First-principles data

compound; space group; system; theory; remark; result
CuGaAl; P4/nmm; (100) surface, 4.1 Å film; PBEsol; doubtful; work function 4.5 eV
low-temperature orthorhombic La2NiO4; -; substitutional Pb on the La site, doped with 25% lead; PBEsol; -; "density of states within about 0.4 eV of the Fermi level 0.233 states/eV per atom; spin polarisation near the Fermi level -8.12 %; net spin moment of the cell 1.849 μB; largest spin moment on one atom 0.758 μB"
Ga7BIn4P8As4; Fmm2, No. 42; -; PET-OMat-S (machine-learned potential); -; "shear modulus (Hill average) 39.86 GPa; Young's modulus (Hill average) 99.67 GPa; highest zone-centre vibration of the computed cell 528.5 cm⁻¹; energy of mixing from Ga2InP2As and B2InP2As in the Pmm2 structure 18.06 meV/atom; Poisson's ratio (Hill average) 0.250; Vickers hardness (empirical estimate) 6.018 GPa"
GaCl; C2/m; sheet, 4 layers; r2SCAN+D4; -; cleavage energy 0.2 J/m²
YPt2Ge2; Cmme; As substituting for Ge (4-fold site), 1 in 12; r2SCAN; -; density of states within about 0.4 eV of the Fermi level 0.468 states/eV per atom
intermetallic Ag5In4; P-1, No. 2; -; r2SCAN; -; density of states within about 0.2 eV of the Fermi level 0.309 states/eV per atom
NaAg3TiTe4; P-43m; Mn substituting for Ag, 1 in 12; r2SCAN+rVV10; -; "net spin moment of the cell 4 μB; largest spin moment on one atom 4.264 μB"
Cu2ZnSiO4; C2/m; (010) surface, 4.2 Å film; HSE06; -; ionization potential 5.6 eV